First-principles data

According to optB88-vdW, ordered Rb0.5Li0.5AgTe in P-3m1, No. 164 has an electron band mass of 0.11 m₀.
At the HSE12 level, ordered Cu2Sn0.5Ge0.5S3 in Cm, No. 8 shows an electron band mass of 0.19 m₀.
At the mBJ level, SrCO3 in R3m shows an electron band mass of 1.77 m₀.
According to r2SCAN, Ga5P2As2Sb in Imm2 has an electron band mass of 0.09 m₀.